Crystal, Symmetry, System, Functional, Remark, Result
PtAu₅, No. 12, -, r2SCAN, -, density of states within about 0.2 eV of the Fermi level 0.307 states/eV per atom
W₂MoCr, No. 225, -, LAK, -, density of states within about 0.2 eV of the Fermi level 0.434 states/eV per atom; mean Fermi velocity 4.127 10⁵ m/s
Hf₆CNO, No. 149, -, LDA, -, density of states within about 0.2 eV of the Fermi level 0.667 states/eV per atom
AgAuS₂, No. 12, "uniaxially strained by +2% along [100], zero transverse strain", LDA (VWN), -, density of states within about 0.2 eV of the Fermi level 0.124 states/eV per atom
CuAl, No. 62, -, HSE06, doubtful, density of states within about 0.2 eV of the Fermi level 0.198 states/eV per atom
LaPdZnGe₂, No. 119, ε_biax = -2% in the (110) plane, BEEF-vdW, -, "density of states within about 0.2 eV of the Fermi level 0.277 states/eV per atom; energy relative to the unstrained cell 7.796 meV/atom; mean in-plane stress, positive in tension -3.064 GPa"
CaYSi₂, No. 38, -, r2SCAN, -, "density of states within about 0.2 eV of the Fermi level 0.529 states/eV per atom; mean Fermi velocity 3.592 10⁵ m/s; Drude plasma energy (mean over directions) 3.204 eV; resistivity times mean free path, ρλ (mean over directions) 20.75 10⁻¹⁶ Ω m²"
PdAuAgGa, I-4m2, -, HSE06, -, density of states within about 0.2 eV of the Fermi level 0.338 states/eV per atom; mean Fermi velocity 10.05 10⁵ m/s
WSi, No. 129, -, sX-LDA, -, density of states within about 0.2 eV of the Fermi level 0.230 states/eV per atom; mean Fermi velocity 4.930 10⁵ m/s
Sc₂HfN₃, No. 139, -, rVV10, -, density of states within about 0.2 eV of the Fermi level 0.180 states/eV per atom
molybdenum mononitride, No. 194, uniaxial strain ∥ [0001]: +0.75%, HSE06, -, "density of states within about 0.2 eV of the Fermi level 0.276 states/eV per atom; energy relative to the unstrained cell 1.261 meV/atom; uniaxial stress, positive in tension 5.204 GPa"
CoIn, No. 221, using the RhIn cell parameters, LDA, -, density of states within about 0.2 eV of the Fermi level 0.798 states/eV per atom; mean Fermi velocity 3.259 10⁵ m/s; spin polarisation near the Fermi level 22.65 %; largest spin moment on one atom 0.403 μB
PtAl₅, No. 164, -, HSE12s, -, density of states within about 0.2 eV of the Fermi level 0.285 states/eV per atom
Nb₅Ga, No. 10, -, r2SCAN+D3(BJ), -, density of states within about 0.2 eV of the Fermi level 0.829 states/eV per atom
Ni₂ZnGe, No. 123, -, r2SCAN, -, density of states within about 0.2 eV of the Fermi level 0.438 states/eV per atom; mean Fermi velocity 5.924 10⁵ m/s
Y2NiMg, P4/mmm, on the lattice of Y2NiZn, HISS, -, density of states within about 0.2 eV of the Fermi level 0.423 states/eV per atom
SrCdIn, No. 12, -, vdW-DF-cx, -, density of states within about 0.2 eV of the Fermi level 0.440 states/eV per atom
Au2CuPd2Sn, R3m, on the lattice of Au2CuIn2Sn, HSE06, "doubtful: a control may not isolate what it is meant to, or may not be quite as described", density of states within about 0.2 eV of the Fermi level 0.339 states/eV per atom
Cu3Si, Pm-3m, on the lattice of Ni3Si, PBEsol, -, "density of states within about 0.2 eV of the Fermi level 0.250 states/eV per atom; mean Fermi velocity 10.21 10⁵ m/s; Drude plasma energy (mean over directions) 8.398 eV; resistivity times mean free path, ρλ (mean over directions) 7.491 10⁻¹⁶ Ω m²"
LaNi2Ge, R-3m, -, vdW-DF2, "doubtful: the average over energy may be far from the value at the Fermi level itself, and can even change the other way", density of states within about 0.2 eV of the Fermi level 0.734 states/eV per atom
WTiO₄, No. 44, -, HSE12, -, density of states within about 0.2 eV of the Fermi level 0.191 states/eV per atom
MgLaNi2P2, P-3m1, -1% biaxial strain in the (11-20) plane, MS0, -, "density of states within about 0.2 eV of the Fermi level 0.421 states/eV per atom; energy relative to the unstrained cell 2.501 meV/atom; mean in-plane stress, positive in tension -2.511 GPa"
calcium diantimonide, No. 63, -, PBEsol, doubtful, density of states within about 0.2 eV of the Fermi level 0.331 states/eV per atom
YNbSi, No. 129, -, PBEsol+SOC, -, density of states within about 0.2 eV of the Fermi level 1.029 states/eV per atom